Calculated properties

## AuSn2S (space group R-3m)
DFT-r2SCAN results
field gradient Vzz (Au): -23.2 ×10²¹ V/m²
field gradient's asymmetry (Au): 0.00
quadrupole coupling size (Au): 307 MHz
highest NQR line (Au): 153 MHz